With r²SCAN, we obtain for tetragonal Ca2IrGe2 (P4/mbm) a quadrupole coupling size (Ir) of 602 MHz and a highest NQR line (Ir) of 301 MHz.